Relaxed structures from a DFT study of the reaction O-Mn(C5H5)* + H2S → O-Mn(SH)* + CpH (co-reactant's ligand exchange; following O-H* + MnCp2 → O-Mn(C5H5)* + CpH; the grafted Mn is bonded to one O and one OH of the surface) on α-cristobalite SiO2(101) with 4.9 single silanols per nm²

They can include metastable forms and reference structures, such as a clean host or a free molecule. Learned potentials proposed many of the starting structures, and made any amorphous part.

A slab (H16MnO64SSi32, net moment 5 μB), relaxed in r2SCAN+rVV10 with the first 40 atoms held:
114
Lattice="12.8567 0 0 -2.0524 12.6918 0 0 0 25" pbc="T T F"
H 7.08 2.814 6
H 3.353 5.987 6
H -0.375 9.16 6
H 8.755 12.333 6
H 1.73 0.184 6.474
H 10.859 3.357 6.474
H 7.132 6.53 6.474
H 3.405 9.703 6.474
O 5.86 1.102 7.332
O 2.133 4.275 7.332
O 11.262 7.448 7.332
O 7.535 10.621 7.332
Si 6.589 2.542 7.355
Si 2.862 5.715 7.355
Si -0.866 8.888 7.355
Si 8.264 12.061 7.355
Si 2.254 0.294 7.843
O 9.266 0.518 7.774
Si 11.383 3.467 7.843
O 5.539 3.691 7.774
Si 7.656 6.64 7.843
O 1.812 6.864 7.774
Si 3.929 9.813 7.843
O 10.942 10.037 7.774
O 0 2.816 7.898
O 9.129 5.989 7.898
O 5.402 9.162 7.898
O 1.675 12.335 7.898
Si 5.232 0.017 8.345
O 2.383 1.84 8.29
Si 1.505 3.19 8.345
O 11.512 5.013 8.29
Si 10.634 6.363 8.345
O 7.785 8.186 8.29
Si 6.907 9.536 8.345
O 4.058 11.358 8.29
O 7.806 2.577 8.414
O 4.078 5.75 8.414
O 0.351 8.923 8.414
O 9.48 12.096 8.414
Si 9.103 1.72 8.846
Si 5.381 4.896 8.849
O 10.409 2.67 8.867
O 6.681 5.851 8.863
Si 1.649 8.064 8.857
O 2.954 9.019 8.862
Si 10.778 11.237 8.856
O -0.776 12.194 8.864
O 5.267 0.639 9.836
O 1.529 3.786 9.848
O 10.659 7.007 9.822
O 6.926 10.192 9.819
O 8.87 1.143 10.336
O 5.213 4.331 10.352
O 1.461 7.481 10.35
O 10.561 10.673 10.353
O 9.239 5.315 11.231
O 5.465 8.515 11.206
O 1.708 11.682 11.231
Si 4.546 0.392 11.255
O 0.045 2.158 11.296
Si 0.873 3.552 11.302
Si 10 6.745 11.265
Si 6.259 9.921 11.255
O 3.576 1.639 11.581
O -0.121 4.781 11.628
O 8.961 7.932 11.608
O 5.229 11.121 11.614
Si 9.381 1.336 11.857
Si 5.698 4.564 11.879
Si 1.935 7.715 11.886
Si 11.061 10.837 11.888
O 10.833 0.67 12.043
O 7.161 3.938 12.14
O 3.41 7.093 12.122
O -0.332 10.212 12.075
O 2.05 9.274 12.247
O 9.526 2.892 12.254
O 5.808 6.127 12.261
O -1.702 12.398 12.313
O 5.696 0.402 12.427
Si 12.363 1.077 12.375
O 2.025 3.537 12.444
Si 8.717 4.286 12.375
O 11.162 6.769 12.388
Si 4.948 7.491 12.361
O 7.416 9.936 12.382
Si 1.199 10.651 12.416
Si 3.404 2.749 12.75
Si 8.731 9.063 12.747
Si 5.012 12.261 12.726
O 8.313 0.579 12.819
O 4.632 3.795 12.817
Si -0.368 5.919 12.757
O 0.897 6.916 12.841
O 10.007 10.048 12.835
O 12.517 1.791 13.832
O 8.958 4.961 13.837
O 5.166 8.212 13.809
O 1.413 11.315 13.83
O 3.336 1.937 14.162
H 9.868 4.934 14.166
O -0.733 5.21 14.179
H 6.064 8.163 14.166
O 8.356 8.357 14.166
O 4.671 11.604 14.192
H 4.819 10.656 14.315
H -0.286 4.384 14.39
H 8.754 7.503 14.364
H -0.079 1.238 14.572
Mn 2.532 12.546 14.74
H 3.838 2.254 14.943
H 6.395 1.385 16.142
S 5.135 1.18 16.566

A slab (H16MnO64SSi32, net moment 5 μB), relaxed in r2SCAN+rVV10 with the first 40 atoms held:
114
Lattice="12.8567 0 0 -2.0524 12.6918 0 0 0 25" pbc="T T F"
H 7.08 2.814 6
H 3.353 5.987 6
H -0.375 9.16 6
H 8.755 12.333 6
H 1.73 0.184 6.474
H 10.859 3.357 6.474
H 7.132 6.53 6.474
H 3.405 9.703 6.474
O 5.86 1.102 7.332
O 2.133 4.275 7.332
O 11.262 7.448 7.332
O 7.535 10.621 7.332
Si 6.589 2.542 7.355
Si 2.862 5.715 7.355
Si -0.866 8.888 7.355
Si 8.264 12.061 7.355
Si 2.254 0.294 7.843
O 9.266 0.518 7.774
Si 11.383 3.467 7.843
O 5.539 3.691 7.774
Si 7.656 6.64 7.843
O 1.812 6.864 7.774
Si 3.929 9.813 7.843
O 10.942 10.037 7.774
O 0 2.816 7.898
O 9.129 5.989 7.898
O 5.402 9.162 7.898
O 1.675 12.335 7.898
Si 5.232 0.017 8.345
O 2.383 1.84 8.29
Si 1.505 3.19 8.345
O 11.512 5.013 8.29
Si 10.634 6.363 8.345
O 7.785 8.186 8.29
Si 6.907 9.536 8.345
O 4.058 11.358 8.29
O 7.806 2.577 8.414
O 4.078 5.75 8.414
O 0.351 8.923 8.414
O 9.48 12.096 8.414
Si 9.108 1.72 8.85
O 10.407 2.676 8.865
Si 5.379 4.895 8.854
O 6.681 5.849 8.862
Si 1.649 8.063 8.853
O 2.952 9.02 8.862
Si 10.778 11.236 8.854
O -0.777 12.193 8.863
O 5.237 0.631 9.849
O 1.514 3.829 9.823
O 10.649 7.011 9.821
O 6.948 10.188 9.816
O 8.922 1.145 10.35
O 1.458 7.463 10.339
O 10.564 10.655 10.344
O 5.203 4.344 10.363
O 9.192 5.357 11.242
O 5.445 8.531 11.193
Si 6.254 9.929 11.238
Si 4.525 0.416 11.284
O 0.051 2.174 11.253
Si 0.837 3.592 11.264
Si 9.976 6.776 11.262
O 1.662 11.718 11.276
O 5.233 11.149 11.548
O 3.589 1.676 11.646
O -0.18 4.804 11.592
O 8.953 7.981 11.593
Si 9.398 1.371 11.881
Si 5.669 4.579 11.898
Si 1.92 7.711 11.873
Si 11.053 10.854 11.879
O 3.397 7.104 12.131
O -0.353 10.206 12.103
O 10.855 0.751 12.158
O 7.132 3.957 12.167
O 2.037 9.277 12.205
O -1.678 12.425 12.238
O 9.498 2.933 12.256
O 5.792 6.148 12.27
O 5.692 0.379 12.449
Si 12.414 1.114 12.384
O 1.997 3.62 12.386
Si 8.685 4.322 12.387
O 11.134 6.796 12.39
Si 4.934 7.511 12.355
O 7.385 9.953 12.39
Si 1.179 10.641 12.425
Si -0.4 5.931 12.738
Si 8.717 9.099 12.745
Si 5.028 12.261 12.686
O 8.313 0.59 12.812
Si 3.342 2.814 12.785
O 4.606 3.821 12.847
O 0.876 6.918 12.825
O 9.977 10.103 12.832
O 8.937 4.993 13.849
O 5.161 8.263 13.792
O -0.207 1.774 13.853
O 1.424 11.24 13.868
O 4.725 11.505 14.129
H 0.682 1.691 14.223
O 3.029 2.147 14.221
H 9.849 4.961 14.172
O -0.763 5.217 14.157
H 6.053 8.18 14.159
O 8.35 8.379 14.158
H 4.926 10.557 14.18
H -0.31 4.397 14.381
H 8.764 7.533 14.358
Mn 2.708 12.26 14.792
H 3.725 2.077 14.916
H 6.328 1.589 15.819
S 5.148 1.221 16.351
